Computed values

an α-In2Se3-type monolayer of In2Se3, at +4% biaxial strain, relaxed from a polar start, fourfold metal below and sixfold above
functional: PBEsol with spin-orbit coupling
remark: not checked against measurements
valence band edge relative to the vacuum level above the top surface (at 0.41 of the distance from Γ to M): -6.487 eV
E_C(Γ) − E_vac,top: -5.870 eV

quartz (SiO₂) (P3₂21, #154), P_{Si}-N_{O} pair, charge -1, spin 1/2, about C1 symmetry, nucleus: Si with 4 O at 1.61 to 1.62 Å, 3.03 Å from the atom with the most spin
functional: r2SCAN on HSE06 geometries
remark: this charge is never the stable one
net spin within the atom's Voronoi cell: 0.006 electrons